| Compound | Space group | Case | Functional | Remark | Result |
|---|---|---|---|---|---|
| Lu2Ge2Te7 | C2/m | - | DFT-PBEsol | - | enthalpy of formation -0.37 eV atom⁻¹ |
| AlIn5P6 | Pm, monoclinic | on the lattice of In5AlAs6 | mBJ | - | theoretical minimum vertical band gap 1.249 eV |
| AgGe2PdPt4 | Cm, monoclinic | - | HSE12s+SOC | - | near-Fermi-level density of states (DOS, window half-width ≈ 0.2 eV) 0.293 states/eV per atom |
| NiOSr3 | Pm-3m, cubic | - | LDA+U | - | ν_VRH 0.285; longitudinal sound speed in the polycrystalline material 4.213 km s⁻¹; polycrystalline transverse sound velocity 2.311 km s⁻¹; Debye temperature from elastic constants 266.1 K |
| CoGeMnRh | F-43m, cubic | - | PBEsol+DMFT | - | largest local d moment surviving at long times in the paramagnet 3.644 μB; maximum short-time (τ = 0) d-shell moment 3.784 μB |
| HfO2 | P42/nmc, tetragonal | - | DFT-PBEsol | - | effective mass of electrons 0.85 m_e |
| CaCoO8S2 | C2/m, monoclinic | spins 120° spiral | HSEsol | - | net magnetic moment μ 0.00 μB/atom |
| ordered Ba0.5Sr0.5InAlTe4 | P422, tetragonal | - | WC | doubtful: it includes the strain energy of another functional's geometry | enthalpy of formation -0.79 eV atom⁻¹ |
| Cl6CsTaTl | P3m1, trigonal | - | DFT-PBEsol | - | volume per atom 28.1 Å³/atom |
| Cu2MnPt2 | R-3m, rhombohedral | - | DFT-r2SCAN | not the ground state | enthalpy of formation -0.05 eV atom⁻¹ |
| Hf4Mo | Fmmm, orthorhombic | - | vdW-DF-cx | doubtful: it includes the strain energy of another functional's geometry | enthalpy of formation 0.12 eV atom⁻¹ |
| LiNaS2Zn | P3m1, trigonal | on the lattice of NaLiZnSe2 | DFT-PBEsol | - | directionally averaged hole effective mass (harmonic mean) 0.657 m_e |